Computed values

[r²SCAN-D4//PBE0-D3(BJ)] the gas-phase reaction SbH2Et → SbH3 + C2H4 (remark: not checked against measurements): Δ‡H at 298 K (one step) = 221.1 kJ/mol
[RPBE on r²SCAN geometries] hexagonal Ti5Si3 (P63/mcm), Os solute, rich limits from the elemental reference phases or the onset of spontaneous vacancy formation, neglecting secondary compound phases (remark: not checked against measurements; a lower, disordered structure isn't counted; this route is in doubt): equilibrium E_a for interstitial diffusion from the ground-state site, Ti-rich = 2.15 eV, equilibrium E_a for interstitial diffusion from the ground-state site, Si-rich = 2.82 eV
[r2SCAN] beta-Ga2O3 (C2/m), Zn on Ga's site next to Zn on Ga's site, in its lowest form at each charge (remark: not checked against measurements): lowest principal value of the force dipole tensor at defect charge q = 0 (positive when it dilates the crystal) = 2.8 eV, intermediate eigenvalue of the elastic dipole tensor in charge state 0 (positive for lattice expansion) = 7.5 eV, largest principal value of the elastic dipole tensor in charge state 0 (positive for lattice expansion) = 14.8 eV
[HISS] interstitial Cu near the interface of amorphous HfO2 on amorphous InGaZn4O7, 1.7 Å into the amorphous InGaZn4O7 from interface 2, bonded to 4 O at charge +3, bonded to 3 O + 2 Zn at charge +1 (remark: one site in one model; shallow levels aren't counted; includes a wider rearrangement of the stack; the defect moves or rebonds away from this site; its depth differs with its charge): stable charge state at the a-InGaZn4O7 VBM = 3 e, equilibrium defect charge in the n-type limit, E_F = E_C of amorphous InGaZn4O7 = 1 e
[ωB97X-D3(BJ)] reactant complex of the gas-phase oxidative addition Ru(Me-amd)2(CO) + SiH2Cl2 → RuH(Me-amd)2(SiHCl2)(CO), singlet; Me-amd: N,N'-dimethylacetamidinate: entropy difference ΔS vs. free reactants (298 K, 1 bar) = -210.4 J/(mol K), d(Ru–Cl) of the additional bond between the reactants = 2.50 Å, MBO(Ru–Cl) for the additional bond between reactants 1 and 2 = 0.39, d(N–Si) of the additional bond between the reactants = 2.01 Å, MBO(N–Si) for the additional bond between reactants 1 and 2 = 0.55, Hirshfeld charge of the first reactant fragment = 0.21 e
[rev-vdW-DF2] the reaction Mo(NH3)P(PF3)3* → Mo(NH3)P(PF3)2* + PF3* on Mo/N-terminated β-Mo2N(001) (remark: this method puts whole depositions too far uphill): reaction energy for separately adsorbed reactants and products = -0.97 eV
[LAK with a full core hole on r²SCAN geometries] amorphous ternary oxide containing gallium and zinc in a mole ratio of 5 to 1, O atom (neighbours Ga at 1.86 Å (which has 4 O), Ga at 1.91 Å (4 O), Ga at 2.06 Å (5 O); 1.6 Å from the defect) at an O vacancy (charge +2; the missing O was bonded to 2 Ga and 1 Zn; nearest metals Ga at 2.0 Å, Ga at 2.1 Å, Zn at 2.5 Å, Ga at 3.6 Å and Zn at 3.7 Å), 1 eV broadening, energies calibrated against the measured ZnO peak (remark: not checked against measurements; a learned potential made the glass): O K-edge σ_abs at peak 1 of 3 = 1.41 Mb, O K-edge absorption cross section at the 2nd of 3 peaks = 0.53 Mb, O K-edge XANES peak cross-section (peak 3 of 3) = 0.49 Mb
[DD-RSH-CAM + a hydrogenic model with r²SCAN's band mass] rock-salt PbSe, Ag_Pb (remark: spin-orbit coupling matters here, and is left out; less sure for a partly filled d or f shell; this method missed its lab check): (0/-1) charge transition level above the VBM = 0.00 eV, (0/-1) charge transition level below the CBM = 0.54 eV